Computed values

crystal & symmetry & case & method & remark & result \\
\hline
antiperovskite Ca3SnO & Pm-3m & - & MACE-MPA-0 (machine-learned potential) & - & B$_{0}$ 61 GPa \\
MgW & Cmmm, orthorhombic & biaxially strained by -1.5% in the (001) plane & DFT (PBEsol) & - & calculated band gap 0.00 eV \\
NiIBr & - & sheet, +1% biaxial strain in its plane & HSEsol & doubtful & ionization potential (IP) 6.10 eV \\
MgCdZnS$_{3}$ & P3m1, trigonal & - & DFT (r2SCAN) & - & hole effective mass (harmonic mean over directions) 0.515 m₀ \\